DFT results

DFT-PBEsol run on PbTl2GeTe2, 2D sheet, -1.2% uniaxial strain along the shortest lattice vector (remark: doubtful) finished: DOS within ~0.2 eV of E_F = 0.040 states/eV per atom
rigid-ion Morse (force field) run on ZrTiO4 (space group Cmmm), +1% biaxial strain in the (001) plane finished: energy difference ΔE with respect to the unstrained lattice = 3.308 meV/atom, average in-plane normal stress (+ tensile, − compressive) = 4.502 GPa
DFT-PBE run on InGaAlN3 (space group P3m1) finished: polycrystalline shear modulus in the Voigt-Reuss-Hill approximation = 81.31 GPa, aggregate Young's modulus Y (VRH) = 207.8 GPa, elastic stiffness constant C11 = 280.4 GPa, elastic stiffness constant C12 = 93.35 GPa, elastic stiffness constant C13 = 78.25 GPa
hybrid DFT (HSE06) run on ordered In0.6Ga0.4P0.6As0.4 (space group Imm2), (010) in-plane biaxial strain of +1.5%, no out-of-plane cell relaxation finished: theoretical direct gap E_g,dir = 1.137 eV
PBE+U run on RbFe4O5F (space group C2/m) finished: maximum site-projected spin moment = 4.150 μ_B
PET-OMat-S (machine-learned potential) run on HfMo2N3 (space group P-3m1) finished: wavenumber of the lowest-lying optical phonon at the Brillouin zone centre (negative if imaginary) = 107.5 cm^-1
DFT-PBEsol run on Cu2AuSn (space group F-43m) finished: DOS within ~0.2 eV of E_F = 0.235 states/eV per atom, Fermi velocity averaged over the Fermi surface = 10.99 10⁵ m/s
DFT (LDA) run on ordered Hf0.5Ti0.5N (space group P-6m2) finished: heat of formation = -2.08 eV per atom